Simulation summary

PBEsol+DMFT gives cubic CoCr₇ (Im3̄m) (far configuration) a largest long-lived d-shell local moment in the paramagnetic state of 0.961 μB and a largest instantaneous d-shell magnetic moment of 2.133 μB.

HSE06 hybrid DFT gives β-HfSrS₃ (100) (slab thickness = 7.0 Å) an E_vac − E_VBM of 6.59 eV.

GW (G0W0 from r²SCAN) gives WCl3Br (C2/m) (remark: doubtful) a calculated width of the largest electronic gap close to E_F of 1.388 eV.

r2SCAN meta-GGA gives a P substitutional on O (P_{O}) (next to 3 Mg and 1 Zn) in orthorhombic ZnMgO₂ (Pmc2₁) (1 of 16 replaced) an energy of substitution of 7.07 eV.

r2SCAN meta-GGA predicts that the (010) surface of Ti2V2C3 (C2/m) (6.0 Å film) has a magnetic moment per atom of 0.23 μB per atom.

r2SCAN meta-GGA predicts that a Ce substitutional on Sr (Ce_{Sr}) in tetragonal TiSrO₃ (I4/mcm) (1 of 8 replaced) has an energy of substitution of -0.78 eV.

r2SCAN meta-GGA gives an In substitutional on Cd (In_{Cd}) (site 1 of 2) in orthorhombic HgCd₃Se₂Te₂ (Amm2) (x_In = 8.33%) a length of lattice vector a of 4.545 Å, a b lattice parameter of 8.981 Å, a cell length c of 12.71 Å, an average nearest-neighbor distance at the 4-coordinate dopant site of 2.752 Å and a per-atom volume change ΔV/V_0 of 1.083 %.

r²SCAN+rVV10 gives a Ru substitutional on Co (Ru_{Co}) (site 4 of 4) in rhombohedral CoIr (R3m) (x_Ru = 6.25%) (remark: not the ground state; doubtful: differences from other cells or methods may come from unequal k-meshes, smearings or other settings) a M_tot per cell of 33.25 μB.

evGW0@r²SCAN gives Cu2CdSnS4 (Pmn21) a calculated electronic gap between occupied and empty levels of 0.318 eV.

DFT (PBEsol) predicts that an Au substitutional on Zr (Au_{Zr}) in tetragonal ZrO₂ (P4₂/nmc) (1 of 16 replaced) has a calculated electronic gap between occupied and empty levels of 0.393 eV.

DFT (PBEsol) gives orthorhombic Au₂CsP (010) (Cmcm) (slab thickness = 14.4 Å) an E_vac − E_CBM of 2.38 eV.

HSE06+BSE gives monoclinic Ge₂SnCl₄F₄ (C2/m) a binding energy of the first direct exciton of 0.940 eV.

HSE06 hybrid DFT predicts that tetragonal SnGe₂As₄ (P4̄2m) has a calculated width of the largest electronic gap close to E_F of 0.581 eV and a calculated electronic gap between occupied and empty levels of 0.581 eV.

DFT (PBEsol) predicts that monoclinic InPt₂SrSb (010) (P2₁/m) (slab thickness = 4.5 Å) has a density of electronic states g(E) within roughly 0.2 eV on either side of the Fermi level of 0.470 states/eV per atom.

r2SCAN meta-GGA gives monoclinic Sn₃Sr₂O₈ (C2/m) a calculated bandgap of 3.07 eV.

r2SCAN meta-GGA gives a Nb substitutional on Sb (Nb_{Sb}) in enargite-type Cu₃SbS₄ (1 of 4 replaced) a density of electronic states g(E) within roughly 0.4 eV on either side of the Fermi level of 0.181 states/eV per atom.